Calculated properties

crystal & space group & system & theory & remark & E$_f$ [eV] \\
\hline
VGaTe$_4$ & P2/m, No. 10 & neutral tellurium-site vacancy (next to 2 Ga and 1 V), 24 atoms per supercell, pure elements as reference & optB88-vdW & doubtful: it includes the strain energy of another functional's geometry & 0.72 \\
W$_4$SSe$_7$ & P3m1, No. 156 & neutral selenium-site vacancy (site 2 of 7), 36 atoms per supercell, pure elements as reference & MACE-MPA-0+D3(BJ) (machine-learned potential) & - & 2.99 \\
MoWS$_2$Te$_2$ & P3m1, No. 156 & neutral tungsten-site vacancy, 24 atoms per supercell, pure elements as reference & MACE-MPA-0 (machine-learned potential) & doubtful: it includes the strain energy of another functional's geometry & 1.91 \\
Zn$_3$CdS$_4$ & P3m1, No. 156 & neutral sulfur-site vacancy (site 2 of 4), 32 atoms per supercell, pure elements as reference & PET-OMat-S+D3(BJ) (machine-learned potential) & - & 3.94 \\
ZnHgCdS$_3$ & P3m1, No. 156 & neutral zinc-site vacancy, 24 atoms per supercell, pure elements as reference & PBEsol & doubtful: it includes the strain energy of another functional's geometry & 3.71 \\
LaNi$_2$B$_2$C (lanthanum nickel borocarbide) & I4/mmm, No. 139 & neutral nickel-on-boron antisite, 30 atoms per supercell, pure elements as reference & PBE & doubtful: it includes the strain energy of another functional's geometry & 2.27 \\
fluorite-type nickel disilicide & - & neutral nickel-on-silicon antisite, nickel-rich, 24 atoms/cell & PBE & - & -0.81 \\
In$_4$TeSe$_2$S & R3m, No. 160 & neutral tellurium-site vacancy, 32 atoms per supercell, pure elements as reference & PBE+D3(BJ) & - & 1.49 \\
A15 GaNb$_3$ & - & neutral gallium-on-niobium antisite, niobium-rich, 32 atoms/cell & PBE & - & 0.42 \\
Zn$_2$SrSb$_2$ & P-3m1, No. 164 & neutral hydrogen interstitial defect, 30 atoms per supercell, pure elements as reference & WC & doubtful: it includes the strain energy of another functional's geometry & 1.14 \\
ZrHf$_2$SeS$_5$ & - & neutral sulfur-site vacancy (site 1 of 3) in a sheet, 36 atoms per supercell, pure elements as reference & PET-OMAD-S (machine-learned potential) & - & 2.79 \\
Ga$_2$AsP & P-4m2, No. 115 & neutral gallium-site vacancy (next to 4 P), 32 atoms per supercell, pure elements as reference & RPBE & doubtful: it includes the strain energy of another functional's geometry & 3.80 \\
Zn2SiGeAs4 & I-4 & neutral As vacancy, 40-atom cell, from the pure elements & PBE & doubtful & 2.12 \\
Ti$_3$ZrSi$_8$ & Amm2, No. 38 & neutral titanium-site vacancy (site 2 of 2), 36 atoms per supercell, pure elements as reference & PET-OMat-S (machine-learned potential) & - & 3.01 \\
GaBSb$_2$ & P-4m2, No. 115 & neutral gallium-on-boron antisite, 64 atoms per supercell, pure elements as reference & r2SCAN+D3(BJ) & doubtful: it includes the strain energy of another functional's geometry & -1.85 \\
Mo$_2$SSe$_2$Te & P3m1, No. 156 & neutral selenium-on-tellurium antisite, 24 atoms per supercell, pure elements as reference & PBEsol & doubtful: it includes the strain energy of another functional's geometry & -0.96 \\